Computed values

formula & symmetry & functional & valley splitting Δ_v of the valence band edge at the HSE06 level [meV] & HSE06 lowest direct band gap minus fundamental band gap, both including spin–orbit coupling [eV] \\
\hline
KCa₂Tl & Fm3̄m & HSE06 with spin-orbit coupling & 0.000 & 0.28 \\